Calculated properties

AgInF₆ [R3̄] by r2SCAN → electric field gradient (EFG) Vzz at fluorine nuclei 15.7 ×10²¹ V/m², asymmetry parameter of the electric field gradient at F 0.38
Y₂O₂(CN₂) (yttrium dioxymonocyanamide) [P6₃/mmc] by r2SCAN → electric field gradient (EFG) Vzz at yttrium nuclei 5.76 ×10²¹ V/m², asymmetry parameter of the electric field gradient at Y 0.00, electric field gradient (EFG) Vzz at carbon nuclei -4.23 ×10²¹ V/m², asymmetry parameter of the electric field gradient at C 0.00, electric field gradient (EFG) Vzz at oxygen nuclei -0.71 ×10²¹ V/m², asymmetry parameter of the electric field gradient at O 0.00
ScMo₂O₆ [P2₁] by r2SCAN+U → electric field gradient (EFG) Vzz at scandium nuclei 5.09 ×10²¹ V/m², asymmetry parameter of the electric field gradient at Sc 0.26, Sc quadrupolar coupling magnitude 27.1 MHz, max. NQR freq. (Sc) 5.76 MHz
Sc₃RuGa₃Si₂ [P6̄2m] by r2SCAN → electric field gradient (EFG) Vzz at scandium nuclei 1.59 ×10²¹ V/m², asymmetry parameter of the electric field gradient at Sc 0.72, Sc quadrupolar coupling magnitude 8.48 MHz, max. NQR freq. (Sc) 1.72 MHz, electric field gradient (EFG) Vzz at ruthenium nuclei 3.28 ×10²¹ V/m², asymmetry parameter of the electric field gradient at Ru 0.00
La₂MgPd₃Al₄ [P4̄m2] by r2SCAN → electric field gradient (EFG) Vzz at lanthanum nuclei 8.11 ×10²¹ V/m², asymmetry parameter of the electric field gradient at La 0.17, La quadrupolar coupling magnitude 40.4 MHz, max. NQR freq. (La) 8.63 MHz, electric field gradient (EFG) Vzz at magnesium nuclei -0.79 ×10²¹ V/m², asymmetry parameter of the electric field gradient at Mg 0.00
WCoPt₆ [C2/m] by r2SCAN → electric field gradient (EFG) Vzz at tungsten nuclei -2.02 ×10²¹ V/m², asymmetry parameter of the electric field gradient at W 0.69, electric field gradient (EFG) Vzz at cobalt nuclei -3.46 ×10²¹ V/m², asymmetry parameter of the electric field gradient at Co 0.62, Co quadrupolar coupling magnitude 35.1 MHz, max. NQR freq. (Co) 7.22 MHz
Rb₂Np₃O₈(TeO₃)₂ [P1̄] by r2SCAN+U → electric field gradient (EFG) Vzz at rubidium nuclei 2.06 ×10²¹ V/m², asymmetry parameter of the electric field gradient at Rb 0.46, Rb quadrupolar coupling magnitude 6.64 MHz, max. NQR freq. (Rb) 3.43 MHz, electric field gradient (EFG) Vzz at tellurium nuclei -47.0 ×10²¹ V/m², asymmetry parameter of the electric field gradient at Te 0.22
K₂NbOF₅ [I4] by r2SCAN → electric field gradient (EFG) Vzz at potassium nuclei -1.06 ×10²¹ V/m², asymmetry parameter of the electric field gradient at K 0.55, K quadrupolar coupling magnitude 1.54 MHz, max. NQR freq. (K) 0.811 MHz, electric field gradient (EFG) Vzz at niobium nuclei -9.58 ×10²¹ V/m², asymmetry parameter of the electric field gradient at Nb 0.00
SrRu(BO₃)₂ [R3̄] by r2SCAN → electric field gradient (EFG) Vzz at oxygen nuclei 8.17 ×10²¹ V/m², asymmetry parameter of the electric field gradient at O 0.99, O quadrupolar coupling magnitude 5.06 MHz, max. NQR freq. (O) 1.34 MHz
CeAc₃O₆ [R3̄] by r2SCAN+U → electric field gradient (EFG) Vzz at actinium nuclei -30.6 ×10²¹ V/m², asymmetry parameter of the electric field gradient at Ac 0.36
Rb₂NaBP₂ [C2/m] by r2SCAN+rVV10 → electric field gradient (EFG) Vzz at sodium nuclei 0.60 ×10²¹ V/m², asymmetry parameter of the electric field gradient at Na 0.56, Na quadrupolar coupling magnitude 1.50 MHz, max. NQR freq. (Na) 0.789 MHz
Cs₂MgCd₂Se₄ [C2/m] by r2SCAN+rVV10 → electric field gradient (EFG) Vzz at cesium nuclei -5.34 ×10²¹ V/m², asymmetry parameter of the electric field gradient at Cs 0.74, Cs quadrupolar coupling magnitude 0.442 MHz, max. NQR freq. (Cs) 0.089 MHz, electric field gradient (EFG) Vzz at magnesium nuclei 2.68 ×10²¹ V/m², asymmetry parameter of the electric field gradient at Mg 0.18
C₁₈H₁₄N₂S₄ [P2₁/c] by r2SCAN+rVV10 → electric field gradient (EFG) Vzz at nitrogen nuclei -8.35 ×10²¹ V/m², asymmetry parameter of the electric field gradient at N 0.04, N quadrupolar coupling magnitude 4.13 MHz, max. NQR freq. (N) 3.14 MHz
C₆H₉Cl₃N₂O₅Sn [P1̄] by r2SCAN+rVV10 → electric field gradient (EFG) Vzz at tin nuclei -2.09 ×10²¹ V/m², asymmetry parameter of the electric field gradient at Sn 0.34
Cs6WAs4 [P63mc] by r2SCAN+rVV10 → electric field gradient (EFG) Vzz at tungsten nuclei 2.64 ×10²¹ V/m², asymmetry parameter of the electric field gradient at W 0.00
Y₈Si₃AsTe₄ [R3̄m] by r2SCAN+rVV10 → electric field gradient (EFG) Vzz at silicon nuclei 0.31 ×10²¹ V/m², asymmetry parameter of the electric field gradient at Si 0.18, electric field gradient (EFG) Vzz at arsenic nuclei 0.99 ×10²¹ V/m², asymmetry parameter of the electric field gradient at As 0.00, As quadrupolar coupling magnitude 7.41 MHz, max. NQR freq. (As) 3.71 MHz
CsRbAuSb [P2₁/m] by r2SCAN+rVV10 → electric field gradient (EFG) Vzz at cesium nuclei -6.20 ×10²¹ V/m², asymmetry parameter of the electric field gradient at Cs 0.70, Cs quadrupolar coupling magnitude 0.514 MHz, max. NQR freq. (Cs) 0.105 MHz, electric field gradient (EFG) Vzz at rubidium nuclei 0.53 ×10²¹ V/m², asymmetry parameter of the electric field gradient at Rb 0.50
PrCuS₂ [P2₁/c] by r2SCAN → electric field gradient (EFG) Vzz at copper nuclei 1.81 ×10²¹ V/m², asymmetry parameter of the electric field gradient at Cu 0.38, Cu quadrupolar coupling magnitude 9.62 MHz, max. NQR freq. (Cu) 4.93 MHz
Sr₂Pb₂GdCu₃O₈ [P4/mmm] by r2SCAN+U → electric field gradient (EFG) Vzz at strontium nuclei -1.54 ×10²¹ V/m², asymmetry parameter of the electric field gradient at Sr 0.00, Sr quadrupolar coupling magnitude 11.3 MHz, max. NQR freq. (Sr) 1.89 MHz, electric field gradient (EFG) Vzz at lead nuclei -63.3 ×10²¹ V/m², asymmetry parameter of the electric field gradient at Pb 0.00
Na₂CeCrSe₄ [P2/m] by r2SCAN → electric field gradient (EFG) Vzz at chromium nuclei -1.59 ×10²¹ V/m², asymmetry parameter of the electric field gradient at Cr 0.33, Cr quadrupolar coupling magnitude 5.78 MHz, max. NQR freq. (Cr) 2.94 MHz
GdNi₂B₂C (gadolinium nickel borocarbide) [I4/mmm] by r2SCAN → electric field gradient (EFG) Vzz at gadolinium nuclei 14.3 ×10²¹ V/m², asymmetry parameter of the electric field gradient at Gd 0.00, Gd quadrupolar coupling magnitude 440 MHz, max. NQR freq. (Gd) 220 MHz, electric field gradient (EFG) Vzz at nickel nuclei 2.71 ×10²¹ V/m², asymmetry parameter of the electric field gradient at Ni 0.00
Cu₂AuSi [Pmm2] by r2SCAN → electric field gradient (EFG) Vzz at silicon nuclei 1.55 ×10²¹ V/m², asymmetry parameter of the electric field gradient at Si 0.88
La₃Cu₂Sn₂ [Immm] by r2SCAN → electric field gradient (EFG) Vzz at copper nuclei 7.29 ×10²¹ V/m², asymmetry parameter of the electric field gradient at Cu 0.13, Cu quadrupolar coupling magnitude 38.8 MHz, max. NQR freq. (Cu) 19.4 MHz, electric field gradient (EFG) Vzz at tin nuclei -4.85 ×10²¹ V/m², asymmetry parameter of the electric field gradient at Sn 0.47
Fe₄Ga [I4/m] by r2SCAN → electric field gradient (EFG) Vzz at iron nuclei -2.21 ×10²¹ V/m², asymmetry parameter of the electric field gradient at Fe 0.88, electric field gradient (EFG) Vzz at gallium nuclei -0.45 ×10²¹ V/m², asymmetry parameter of the electric field gradient at Ga 0.00, Ga quadrupolar coupling magnitude 1.85 MHz, max. NQR freq. (Ga) 0.923 MHz